HSE06 gives MgZn<sub>4</sub>S<sub>3</sub>Te<sub>2</sub> (space group Cm, No. 8) a highest phonon frequency at q = 0 for the cell used in the calculation of 341.2 cm-1.

PBEsol predicts that 9R-barium metasilicate (under uniaxial strain of -3% in the [1-100] direction) (remark: without LO-TO splitting) has a top zone-centre optical mode of 805 cm-1.

LDA predicts that Nb7Mo (space group I4/mmm) has an electronic density of states near the Fermi level (within about 0.2 eV) of 1.272 states/eV per atom.

WC gives thallium(III) phosphate (space group I-4, No. 82) (remark: doubtful) a harmonic mean of the directional hole effective masses of 3.836 m_e.

r²SCAN+rVV10 predicts that Fe<sub>3</sub>Ni<sub>3</sub>Zn<sub>2</sub>C<sub>2</sub> (space group Fmmm, No. 69) has an enthalpy of formation of 0.03 eV/atom.

MACE-MPA-0 (machine-learned potential) gives InGa<sub>5</sub>P<sub>3</sub>Sb<sub>3</sub> (space group P3m1, No. 156) a modulus of rigidity (Hill average) of 24.18 GPa, a Young's modulus (Voigt–Reuss–Hill average) of 62.65 GPa, a c<sub>11</sub> of 84.82 GPa, a c<sub>12</sub> of 33.97 GPa, a c<sub>13</sub> of 30.82 GPa and a c<sub>33</sub> of 100.1 GPa.

PBEsol gives B<sub>2</sub>CTe (space group I-42d, No. 122) (remark: without LO-TO splitting) a top zone-centre optical mode of 868 cm-1.

PBEsol predicts that Ti4MoWAl6 (space group C2/m) (+1.6% uniaxial strain along [010], other dimensions held) has an electronic density of states near the Fermi level (within about 0.4 eV) of 0.608 states/eV per atom, an energy difference ΔE with respect to the unstrained lattice of 2.798 meV per atom and a σ<sub>uniaxial</sub> (tensile > 0) of 3.746 GPa.